Simulation summary

ωB97M-V/SMD//B3LYP-D4 with 12 explicit outer waters run on the aqueous equilibrium [BF2(OH)2]⁻ + HF ⇌ [BF3(OH)]⁻ + H2O (remark: not checked against measurements, and ωB97M-V/SMD's mean absolute error on binding constants is 1.8 log units) finished: log10 of the equilibrium constant at 25 °C = 4.3, standard Gibbs energy of reaction at 25 °C = -24.4 kJ/mol